Calculated properties

At the PBEsol at r2SCAN's lattice level, C on Si's site next to N on C's site in 4H-SiC (P63mc) (4H polytype, charge +1, Cs symmetry, local vibrational mode: the highest of 3) (remark: may lie within the host's longitudinal optical band) shows a harmonic vibrational wavenumber of 1020 cm⁻¹.

According to rev-vdW-DF2, the band of the bend of SiH bonded to two Ge and Si (2 modes per cell) at the reacting site after the step SiH2Cl2(g) → SiHCl2* + H* (at the two atoms of one dimer (bare Si and bare Si)) on clean Si0.5Ge0.5(001)-2×1 (2.5 nm² cell) (remark: the product may have lower forms) has a harmonic vibrational frequency (intensity-weighted average) of 579 cm⁻¹.

At the r2SCAN+rVV10 level, the band of the wag of GeH2 bonded to two Si (mixed with the twist of GeH2 bonded to two Si; one mode per cell) at the reacting site before the step Cl* + H* → HCl(g) (with one atom from each of two neighbouring top atoms that aren't dimerised (GeH-Cl and GeH-H); each site atom also has an outer H) on otherwise H-passivated Si(001)-(2×1) surface (in-plane cell area of 2.4 nm²) shows an ω_harm of 585 cm⁻¹ and an ω_harm (D in place of H) of 419 cm⁻¹.

According to r2SCAN+rVV10, the band of the Hf-O stretch of O bonded to two Hf (mixed with the skeletal bend at Hf bonded to two Cl and two O; one mode per cell) at the reacting site after the step O-H* + O-HfCl3* → (O)2HfCl2* + HCl (earlier: HfCl4 binds at O-H and loses Cl as HCl) on hydroxylated monoclinic HfO2(-111), with 2.3 terminal OH and 2.3 bridging OH per nm² (1.3 nm² cell) (remark: such values missed their lab check in r2SCAN+rVV10; the product may have lower forms; less sure, as it couples to atoms that were held) has an ω_harm of 441 cm⁻¹ and an ω_harm (D in place of H) of 441 cm⁻¹.

According to r2SCAN+rVV10, the band of the bend of OH bonded to Si (mixed with the rock of CH2 bonded to C and N; rock of CH3 bonded to C; the 2nd highest in wavenumber of 3 such; 2 modes per cell) at the reacting site after the step O-H* + Hf(NEtMe)4 → O-Hf(NEtMe)3* + HNEtMe on amorphous SiO2 with 4.1 OH/nm² (in-plane cell area of 1.5 nm²) (remark: such values missed their lab check in r2SCAN+rVV10; one small patch, and a learned potential made the glass; the product may have lower forms) has a harmonic vibrational frequency (intensity-weighted average) of 1164 cm⁻¹.

According to ωB97X-D3(BJ), gaseous Rh(OH) (name: hydroxorhodium) has a harmonic vibrational wavenumber (mode 1 of 3, in increasing order) of 571 cm⁻¹, a harmonic vibrational wavenumber (mode 2 of 3, in increasing order) of 759 cm⁻¹ and a harmonic vibrational wavenumber (mode 3 of 3, in increasing order) of 3853 cm⁻¹.

At the r2SCAN+rVV10 level, the band of the antisymmetric C-H stretch of CH3 bonded to C (2 modes per cell) at the reacting site after the step N-H* + Si(nPr)Cl3 → N-Si(nPr)Cl2* + HCl on (0001) surface of β-Si3N4 bearing 6.0 NH2 and 6.0 NH per square nanometer (in-plane cell area of 1.5 nm²) (remark: such values missed their lab check in r2SCAN+rVV10; the product may have lower forms) shows a harmonic vibrational frequency (intensity-weighted average) of 3086 cm⁻¹, an anharmonic vibrational frequency in the Morse approximation of 2957 cm⁻¹ and an ω_harm (D in place of H) of 2285 cm⁻¹.

According to RPBE at r2SCAN's lattice, C on O's site in α-Al2O3 (R-3c) (charge -2, C1 symmetry, local vibrational mode: the highest of 2) (remark: its lab check passed, but had no case like this) has a harmonic vibrational wavenumber of 1009 cm⁻¹.

At the HSE06 at r2SCAN's lattice level, the N_{P}-O_{P} associate in cubic InP (F-43m) (charge 0, Cs symmetry, local vibrational mode: the highest of 6) shows a vibrational wavenumber in the harmonic approximation using a cell with 64 sites and a single k point of 456 cm⁻¹.

At the rev-vdW-DF2 level, the band of the scissor of SiH2 bonded to Ge and Si (mixed with the antisymmetric deformation of SiH3 bonded to Si; one mode per cell) at the reacting site after the step Si2H6(g) → Si2H5* + H* (at neighbouring atoms of two dimers in one row (bare Ge and bare Ge)) on clean Ge(001)-2×1 (2.6 nm² cell) (remark: the product may have lower forms) shows an ω_harm of 877 cm⁻¹.

At the r²SCAN level, the Sn_{Zn}-H_{i} associate in B4 OZn (charge +1, Cs symmetry, local vibrational mode: the 3rd highest of 4, a bend or wag of H across its bond to O) shows a harmonic vibrational wavenumber of 841 cm⁻¹, a wavenumber ν̃ in the harmonic approximation for ²H on the defect's H site of 642 cm⁻¹ and a ¹⁸O-labelled mode wavenumber in the harmonic approximation (label replacing one ¹⁶O at 0.97 Å from the H of the defect) of 838 cm⁻¹.

According to rev-vdW-DF2, the band of the S-C stretch of CH2 bonded to C and S (mixed with the skeletal bend at CH2 bonded to C and S; one mode per cell) at the reacting site after the step EtSH → SEt* + H* (EtSH dissociates at a bond to H) on bare Co(0001) (0.8 nm² cell) (remark: such values missed their lab check in r2SCAN+rVV10; the product may have lower forms) has an ω_harm of 584 cm⁻¹.

At the rev-vdW-DF2 level, the band of the wag of OH2 bonded to Al (the higher in wavenumber of 2 such; 2 modes per cell) on AlN(0001), with OH on three in four of the top Al atoms and H2O on the rest (1.0 nm² cell) (remark: the slab has an unscreened polarization field) shows a harmonic vibrational frequency (intensity-weighted average) of 1057 cm⁻¹.

At the r2SCAN+rVV10 level, the band of the Ti-F stretch of F bonded to Ti (one mode per cell) on fluorinated anatase TiO2(101), with 5.2 terminal F and 5.2 bridging F per nm² (1.2 nm² cell) (remark: such values missed their lab check in r2SCAN+rVV10; noisy force constants) shows an ω_harm of 790 cm⁻¹.

According to HSE06 at r2SCAN's lattice, the H_{i}-H_{i} associate in cubic AsB (charge 0, C3v symmetry, local vibrational mode: the 3rd highest of 6, a bend or wag of H across its bond to B, 2-fold degenerate) (remark: the cell may be too small) has a vibrational wavenumber in the harmonic approximation using a cell with 64 sites and a single k point of 1122 cm⁻¹.

At the r²SCAN level, the Si_{Ga}-H_{i} associate in CuAu-type In0.5Ga0.5As (In and Ga in alternate (001) planes (the real alloy is mostly random), charge 0, Cs symmetry, local vibrational mode: the highest of 5, mainly a stretch of Si-H) shows a harmonic vibrational wavenumber of 1946 cm⁻¹, a vibrational wavenumber in the harmonic approximation using a cell with 64 sites and a single k point of 1952 cm⁻¹, a wavenumber ν̃ in the harmonic approximation for ²H on the defect's H site of 1397 cm⁻¹ and a harmonic frequency with the defect's ²⁸Si replaced by ³⁰Si of 1945 cm⁻¹.